First-principles data

## AgAsSc2Se2 [I-4m2], +3% uniaxial strain along [100]
optB88-vdW results
energy relative to the unstrained cell: 1.776 meV/atom
uniaxial stress, positive in tension: 0.669 GPa

## CuAl2-type iron digermanide, +1.6% biaxial strain in the (110) plane
SevenNet-0 (machine-learned potential) results
energy relative to the unstrained cell: 1.757 meV/atom
mean in-plane stress, positive in tension: 1.059 GPa